Calculated properties

crystal, space group, method, result
Y2ZnGa3, Pmm2, DFT (r2SCAN), ε_2^inter(0.5 eV) 54; ε_2^inter(0.75 eV) 15; ε_2^inter(1 eV) 11; ε_2^inter(1.25 eV) 14; ε_2^inter(1.5 eV) 21; ε_2^inter(2 eV) 13
W13Mo3, Amm2, DFT (r2SCAN), ε_2^inter(0.5 eV) 20; ε_2^inter(0.75 eV) 27; ε_2^inter(1 eV) 20; ε_2^inter(1.25 eV) 17; ε_2^inter(1.5 eV) 19; ε_2^inter(2 eV) 27
Pt2NiGe, I4/mcm, DFT (r2SCAN), ε_2^inter(0.5 eV) 35; ε_2^inter(0.75 eV) 30; ε_2^inter(1 eV) 35; ε_2^inter(1.25 eV) 34; ε_2^inter(1.5 eV) 42; ε_2^inter(2 eV) 46
Pt2Te3Se, C2/m, r²SCAN+rVV10, ε_2^inter(3 eV) 12; ε_2^inter(5 eV) 6.8
TiPtCuIn, F-43m, DFT (r2SCAN), ε_2^inter(0.5 eV) 0.17; ε_2^inter(0.75 eV) 0.29; ε_2^inter(1 eV) 29; ε_2^inter(1.25 eV) 63; ε_2^inter(1.5 eV) 25; ε_2^inter(2 eV) 15
SrAu2In, P63/mmc, DFT (r2SCAN), ε_2^inter(0.5 eV) 59; ε_2^inter(0.75 eV) 38; ε_2^inter(1 eV) 21; ε_2^inter(1.25 eV) 15; ε_2^inter(1.5 eV) 11; ε_2^inter(2 eV) 6.3
CaNiAs2, I-4m2, DFT (r2SCAN), ε_2^inter(3 eV) 8.9; ε_2^inter(5 eV) 7.7
VNi6Cu2, P-62m, DFT (r2SCAN), ε_2^inter(0.5 eV) 84; ε_2^inter(0.75 eV) 82; ε_2^inter(1 eV) 57; ε_2^inter(1.25 eV) 50; ε_2^inter(1.5 eV) 39; ε_2^inter(2 eV) 29
Mg2RhGa, P63/mmc, DFT (r2SCAN), ε_2^inter(3 eV) 6.8; ε_2^inter(5 eV) 5.6
Ti5Ge3N, P63/mcm, DFT (r2SCAN), ε_2^inter(0.5 eV) 43; ε_2^inter(0.75 eV) 34; ε_2^inter(1 eV) 26; ε_2^inter(1.25 eV) 21; ε_2^inter(1.5 eV) 27; ε_2^inter(2 eV) 19
Sc5Ti3N8, R-3m, DFT (r2SCAN), ε_2^inter(3 eV) 4.2; ε_2^inter(5 eV) 6.9
TaMo2Si6, C222, DFT (r2SCAN), ε_2^inter(3 eV) 21; ε_2^inter(5 eV) 23
Ca4ZnIn, C2/c, DFT (r2SCAN), ε_2^inter(0.5 eV) 73; ε_2^inter(0.75 eV) 63; ε_2^inter(1 eV) 37; ε_2^inter(1.25 eV) 25; ε_2^inter(1.5 eV) 21; ε_2^inter(2 eV) 9.7
Sc4Cu2GaAl, R-3m, DFT (r2SCAN), ε_2^inter(0.5 eV) 69; ε_2^inter(0.75 eV) 24; ε_2^inter(1 eV) 12; ε_2^inter(1.25 eV) 14; ε_2^inter(1.5 eV) 19; ε_2^inter(2 eV) 16
SrSnS2F, P4/nmm, DFT (r2SCAN), ε_2^inter(3 eV) 4.8; ε_2^inter(5 eV) 4.9
MgPtAl3, P21/m, DFT (r2SCAN), ε_2^inter(0.5 eV) 51; ε_2^inter(0.75 eV) 53; ε_2^inter(1 eV) 46; ε_2^inter(1.25 eV) 37; ε_2^inter(1.5 eV) 31; ε_2^inter(2 eV) 21
Fe3Co2, R-3m, DFT (r2SCAN), ε_2^inter(3 eV) 17; ε_2^inter(5 eV) 5.2
Y2NiRuAl, Imm2, DFT (r2SCAN), ε_2^inter(0.5 eV) 70; ε_2^inter(0.75 eV) 46; ε_2^inter(1 eV) 27; ε_2^inter(1.25 eV) 23; ε_2^inter(1.5 eV) 21; ε_2^inter(2 eV) 19
HfTi2Si, Cmcm, DFT (r2SCAN), ε_2^inter(0.5 eV) 42; ε_2^inter(0.75 eV) 31; ε_2^inter(1 eV) 29; ε_2^inter(1.25 eV) 29; ε_2^inter(1.5 eV) 32; ε_2^inter(2 eV) 18
SrCa3Ga2, Pmc21, DFT (r2SCAN), ε_2^inter(3 eV) 5.3; ε_2^inter(5 eV) 2.9
LaPd9Sn2, P4/mmm, DFT (r2SCAN), ε_2^inter(3 eV) 12; ε_2^inter(5 eV) 8.3
B11 ZrAg, -, DFT (r2SCAN), ε_2^inter(3 eV) 15; ε_2^inter(5 eV) 6.7
Mg2RhSi3, P63/mmc, DFT (r2SCAN), ε_2^inter(3 eV) 23; ε_2^inter(5 eV) 11
ErCoGe2, Cmcm, DFT (r2SCAN), ε_2^inter(3 eV) 13; ε_2^inter(5 eV) 11